{"formula": "Hf2ZrGa3Al6", "sg": "Fmmm", "case": "+0.8% biaxial strain in the (001) plane", "xc": "r2SCAN", "remark": "without LO-TO splitting", "highest zone-center phonon frequency [cm-1]": 328}
{"formula": "CaIrCuSi2", "sg": "I-4m2", "xc": "r2SCAN", "formation energy [eV/atom]": -0.7}
{"formula": "ordered Zr0.5Ti0.5S2Br2", "sg": "C2", "xc": "HSE12s+SOC", "theoretical band gap [eV]": 2.2}
{"formula": "Y6Zn3AlGa2", "sg": "Immm", "case": "+3.6% uniaxial strain along [001]", "xc": "PBEsol", "volume [Å³/atom]": 22}
{"formula": "AlHCl", "sg": "I4/mmm", "case": "on the lattice of InHCl", "xc": "MN15-L", "theoretical band gap [eV]": 2.6}
{"formula": "CuNbO3", "sg": "C2/m", "case": "-1% biaxial strain in the (001) plane", "xc": "r2SCAN", "lowest optical phonon at the zone centre (negative if imaginary) [cm⁻¹]": 38.79}
{"formula": "L12 Ni3Co", "xc": "MACE-MPA-0 (machine-learned potential)", "remark": "without LO-TO splitting", "highest zone-center phonon frequency [cm-1]": 261}
{"formula": "K2CdZrO4", "sg": "I-4", "xc": "PBEsol", "volume [Å³/atom]": 19}